Calculated properties

compound & case & theory & C–H distance in the transition state, breaking bond [Å] & transition-state imaginary-mode wavenumber with immobile slab atoms, sign dropped [cm⁻¹] & q$_{Bader}$(ads) at the TS [e] & ZPE correction to E$_a$,fwd [eV] \\
\hline
step with initial state cyclo[C(CH(CH$_2$)$_2$)CHCC(CH$_3$)(O)CHCH]* and final state cyclo[C(CH(CH$_2$)$_2$)CCHC(CH$_3$)(O)CCH]* + H* on Ru (10$\bar{1}$5) & - & rev-vdW-DF2 & 1.62 & 938 & -1.64 & -0.17 \\
CH$_3$C(CH$_2$)CH$_2$_ads → TMM_ads + H_ads on the (111) face of Mo & tmm: trimethylenemethane & rev-vdW-DF2 & 1.51 & 899 & -0.92 & -0.14 \\